An O atom (bonded to 1 In and 2 Zn; to 1 In and 3 Zn without the defect; 3.24 Å from the defect) at an O vacancy (charge +2; the missing O was bonded to 2 Ga and 1 Zn; nearest metals Zn at 1.6 Å, Ga at 2.3 Å, Ga at 2.3 Å, Ga at 2.6 Å and Ga at 3.2 Å) in amorphous InGaZnO4 was studied in HSE06 on r2SCAN geometries (remark: such values missed their lab check; a learned potential made the glass), where its quadrupole coupling C_Q of ¹⁷O equals 4.74 MHz.